[the study of doping limits (r2SCAN+rVV10, against HSE06's band edges)] tetraindium triselenide [Pnnm, orthorhombic]: n-type Fermi-level pinning position below the conduction band edge = -0.21 eV, p-type Fermi level limit above Ev = 0.26 eV
[DFT-r2SCAN] ordered Ge0.125Si0.875 [P-43m, cubic]: shear modulus = 67 GPa, elastic modulus (E) = 163 GPa
[DFT-r2SCAN] ordered ThTe1.5Se1.5 [Pm, monoclinic]: magnetic moment per atom = 0.00 μB/atom
[r2SCAN, from the Fermi surface] Ta3MoNi2 [Fmm2, orthorhombic]: ⟨ħω_p⟩ = 3.34 eV
[DFT-r2SCAN] niobium gallium carbide MAX phase [P6_3/mmc, hexagonal]: magnetic moment per atom = 0.00 μB/atom
[DFT-r2SCAN] ZrPt5Al [P4/mmm, tetragonal], (001)-oriented surface: surface energy per unit area = 1.97 J m-2
[G0W0@r2SCAN (with r2SCAN's spin-orbit coupling added)] GeAs2O7 [R-3c, rhombohedral]: calculated min. direct gap (G0W0, incl. SOC) = 6.12 eV, smallest vertical gap minus band gap by single-shot GW including spin-orbit effects = 0.00 eV
[DFT-r2SCAN] Pd3Au3Hg2Cd5 [C2/m]: density ρ = 12.93 g/cm3, decomposition energy (negative if stable) = 29 meV/atom, E_coh = 2.48 eV/atom, electronic DOS g(EF) = 0.31 per eV per atom
[rev-vdW-DF2] YAsS3 [Cmc2_1, orthorhombic]: density ρ = 3.66 g/cm3, decomposition energy (negative if stable) = 79 meV/atom
[DFT-r2SCAN] YNiZn11 [C2/m, monoclinic]: density ρ = 7.52 g/cm3, decomposition energy (negative if stable) = 21 meV/atom, E_coh = 2.17 eV/atom, electronic DOS g(EF) = 0.37 per eV per atom
[r2SCAN+U] Ba2CaCrO6 [P2_1/m, monoclinic]: magnetic moment per atom = 0.00 μB/atom
[DFT-PBEsol] Mo2RePt3 [Pmma, orthorhombic]: bulk modulus B = 321 GPa